Simulation summary

r2SCAN meta-GGA predicts that Na3Bi(BO3)(PO4) (P21/m, #11) has a ΔHf of -2.20 eV/atom.